Calculated properties

According to rev-vdW-DF2, SiH3N(CH3)2* → SiH2N(CH3)2* + H* on Mo-precovered, Si-terminated tetragonal MoSi2(112) (19.4 Mo/nm²) (lateral cell area: 1.24 nm²) (remark: this method missed its lab check on clean surfaces' barriers; the surface itself rearranges; the layer rearranges into a lower form than its reference; the barrier may be far too high, as the top wasn't joined to the reactant; no saddle, as the path falls straight to the products; further bonds break past the saddle) has an apparent activation energy along the proposed path, relative to the reactant in the gas phase of -3.31 eV. According to G0W0@ωB97X-D3(BJ)//ωB97X-D3(BJ), gaseous TaO2 (name: tantalum dioxide) (remark: not checked against measurements) has a BE of occupied level 1 (levels counted from the highest, degeneracies grouped) of 8.8 eV, a BE of occupied level 2 (levels counted from the highest, degeneracies grouped) of 10.6 eV, a BE of occupied level 3 (levels counted from the highest, degeneracies grouped) of 11.9 eV, a BE of occupied level 4 (levels counted from the highest, degeneracies grouped) of 11.9 eV, a BE of occupied level 5 (levels counted from the highest, degeneracies grouped) of 12.4 eV and a BE of occupied level 6 (levels counted from the highest, degeneracies grouped) of 12.8 eV. According to optB88-vdW on rev-vdW-DF2 geometries, an ordered monolayer of the alcohol C18H38O (R-OH → RO* + H*, R = octadecyl, H* on a surface anion) on uncovered (110) surface of SnO2 with the rutile structure (molecules packed at 4.66 per nm², 2 to a cell) (remark: not checked against measurements; sensitive to the slab's thickness; protons moved, so the layer isn't quite the equation's product) has a ΔE_rxn per molecule (vs uncoated surface + gas, negative if favourable) of -3.53 eV. According to r²SCAN, a Ga atom (bonded to 4 O; 2.62 Å from the defect) at interstitial H (charge +1; as a hydroxyl; nearest metals Ga at 2.3 Å, Zn at 2.4 Å, Ga at 2.4 Å, Ga at 2.6 Å and Zn at 2.7 Å) in amorphous Ga-Zn oxide (Ga:Zn = 1:2) (remark: not checked against measurements; a learned potential made the glass; without the cell's charged background, about 0.2 eV higher per unit of positive charge; with the core hole its sign may differ) has an initial-state gallium 1s core-electron binding energy minus its mean value in the film without defects of -0.28 eV and a Ga 1s BE shift (initial state only, same atom, defective minus pristine) of 0.05 eV. At the PBE0-D3(BJ)/SMD//B3LYP-D4 level, the aqueous oxidation of the Si-As bond of SiH2(OH)-AsH2 (a cluster model of arsenic-doped silicon) by peracetic acid with HF (3 further explicit waters, etchant at 1 mol/L, its parts already together, an alternative to the lowest path found, multistep oxidation) (remark: this method missed its lab check; rough, as a constrained structure stands in for a saddle) shows a Δ‡G at 25 °C (greatest increase from the reactants or any preceding local minimum) of 66.2 kJ/mol. According to RPBE, a supported Ni_2 cluster on bare RuO2(110) (unreacted on the surface) (remark: the same calculation in r2SCAN+rVV10 missed its lab check; rests on an intact structure that is metastable against reacting with the surface; the slab's magnetism may be an artefact) has a heaped or upright form energy, taken relative to the flat-lying form of 1.23 eV. At the r²SCAN level, a Ga atom (with a share of the trapped electrons; neighbours O at 1.87, 1.90 and 1.91 Å; nearest metal Ga at 2.54 Å; 1.59 Å from the defect) at an O vacancy with one H 2.2 Å away (charge -1; as H on metal; the missing O was bonded to 2 Ga and 1 Zn; the metals nearest to the vacant site are Ga at 1.6 Å, Ga at 1.6 Å, Zn at 2.1 Å, Ga at 3.2 Å and Zn at 3.4 Å) in amorphous phase of InGaZnO4 (3 K/ps quench) (remark: not checked against measurements; a learned potential made the glass; metals trap two of the electrons, and in HSE06 such forms are almost never as stable as charge +1; without the cell's charged background, about 0.2 eV higher per unit of positive charge; with the core hole its sign may differ) shows an initial-state gallium 1s core-electron binding energy minus its mean value in the film without defects of 0.13 eV and a Ga 1s BE shift (initial state only, same atom, defective minus pristine) of -0.03 eV. At the RPBE on r2SCAN+rVV10 geometries level, a short-circuited capacitor of tetragonal P4mm PbZr0.5Ti0.5O3(001) with O-terminated IrO2(101) electrodes (11 cation planes thick, ending in (Zr,Ti)O2, ordered alloy, rutile IrO2 strained to fit the film, abrupt single-domain model) (remark: the same calculation in r2SCAN+rVV10 missed its lab check; the electrode is strained by up to 5.9%; an electrode reconstructed; includes any change in the interface's bonding) shows an n-type SBH difference between polarization states (away from minus toward the electrode) of 1.08 eV. According to PBEsol on HSE06 geometries, a nearest-neighbor S_Si–In_Si pair in Si (q = 0, S = 1/2, approximately C_3v symmetry) (remark: probably depends on the cell's size) has a total spin population on the In atoms of 0.02 electrons, a total spin population on the S atoms of 0.04 electrons and a total spin population on the Si atoms of 0.94 electrons. At the ωB97M-V/C-PCM//B3LYP-D4 level, the reaction in water with reactants H3PO4 and Ti(OH)3(OSiF3) and products SiF3(OP(O)(OH)2) and Ti(OH)4 (undissociated species, c = 1 mol/L, pure H2O as implicit solvent only) (remark: checked against only a few measurements) shows a G(products) − G(reactants) at 25 °C of 41.1 kJ/mol. According to DD-r2SCAN, a nearest-neighbor V_O–Ca_Ga pair in beta-Ga2O3 (3 Ga around the O site (mean 1.91 Å) and 6 O around the Ga site (mean 2.00 Å), M = 1 μ_B for charge 0, 0 μ_B for charge -1, charge -1 in its metastable form) (remark: one charge is never the lowest (negative U); the host also self-traps holes; such values missed their lab check) has a vertical optical emission energy, defect to valence band, charge -1 before capture of 2.58 eV and an E_abs for hole photoemission to the valence band from q = 0 (vertical) of 5.32 eV. At the r²SCAN level, boundary diffusion of Cl along the Σ5 (001) TGB in face-centered cubic Rh (remark: this method missed its lab check) shows a relative energy of substitutional Cl, referenced to the most stable Cl state there of 0.00 eV and an E(Cl_Rh + V_Rh pair) − E(most stable Cl state there) of 0.19 eV. At the LAK ΔSCF on r2SCAN geometries level, an O atom (neighbours Zn at 1.90 Å (which has 4 O), Zn at 1.96 Å (4 O), Zn at 1.98 Å (3 O), Zn at 2.01 Å (4 O); H at 2.27 Å; 2.27 Å from the defect) at interstitial H (charge -1; as H on metal; nearest metals Zn at 1.6 Å, Zn at 1.7 Å, Zn at 2.4 Å, Zn at 2.5 Å and In at 3.1 Å) in amorphous In-Zn-O with In:Zn = 1:5 (remark: not checked against measurements; a learned potential made the glass; usually not the lowest form at this charge; without the cell's charged background, about 0.2 eV higher per unit of positive charge) shows an O 1s core-level binding energy shift relative to the O average in the defect-free film of 0.11 eV. According to rev-vdW-DF2, a NbBr5 adsorbate on Si-terminated NbSi2(10-12) bearing 6.5 Br atoms nm⁻² (lateral cell area: 1.53 nm²) (remark: this method missed its lab check on clean surfaces; the surface itself rearranges) has an adsorption energy ΔE_ads (exothermic negative) of -0.55 eV. At the ωB97M-V//ωB97X-D3(BJ) level, the gas-phase dissociation MnCp(CO)(N2) → Mn(CO)(N2) + Cp (remark: not checked against measurements; a ground state's spin is unsure) shows a bond dissociation energy at 0 K of 3.65 eV. At the DD-PBE0 on HSE06 geometries level, a nearest-neighbor Hf_Al–Hf_Al pair in theta-Al2O3 (charge +1, spin 1/2, on the Al site with 6 O at a mean 1.93 Å and the Al site with 6 O at a mean 1.93 Å, about Cs symmetry, nucleus: Al with 4 O at 1.74 to 1.78 Å, 3.25 Å from the atom with the most spin, mean of 2 alike) shows an e²qQ/h of ²⁷Al of 4.94 MHz and a Voronoi spin population of the atom of 0.002 electrons.